Simulation summary

Q: What does DFT (r2SCAN) give for a neutral vacancy on the O sublattice (site 4 of 4) in monoclinic CuPdP2O7 in C2 (33-atom cell, μ_i = μ_i(pure element)) (remark: not the ground state; doubtful: it includes the strain energy of another functional's geometry)?
A: The formation energy is 3.38 eV.

Q: What does DFT (r2SCAN) give for the tetragonal Zn3AuPt2(110) surface in P4/mmm (6.0 Å thick)?
A: The near-Fermi-level density of states (DOS, window half-width ≈ 0.2 eV) is 0.360 states/eV per atom.

Task: estimate the DFT-PBEsol result for tetragonal ZnLiPO4 in I-4.
Answer: compression modulus 67 GPa

Task: estimate the DFT-PBEsol result for a Fe atom occupying a Si lattice site in tetragonal SiO2 in I-42d (Fe doping level: 25%) (remark: doubtful: the cells may differ in a second way, such as a distortion that only some of them made, so their differences needn't come from the stated change).
Answer: maximum spin magnetic moment on a single atom 2.948 Bohr magnetons

Task: estimate the rVV10 result for monoclinic Sn3TaS6Se2 in Pm.
Answer: frequency of the lowest Γ-point optical mode (negative values denote imaginary frequencies) 35.05 cm⁻¹

Q: What does MACE-MPA-0 (machine-learned potential) give for Ti5WMn4 in P4/mmm?
A: The Voigt–Reuss–Hill shear modulus is 51.06 GPa, the VRH-averaged elastic modulus E is 138.8 GPa, the elastic tensor component C11 is 255.2 GPa, the elastic tensor component C12 is 118.8 GPa, the elastic tensor component C13 is 115.8 GPa and the elastic tensor component C33 is 270.4 GPa.

Q: What does PET-OMat-S (machine-learned potential) give for the monoclinic KBr2(010) surface in C2/m (9.8 Å thick)?
A: The surface energy per unit area is 0.10 J/m².

Q: What does DFT-PBEsol give for cubic Pd7Ir in Fm-3m?
A: The near-Fermi-level density of states (DOS, window half-width ≈ 0.4 eV) is 1.617 states/eV per atom.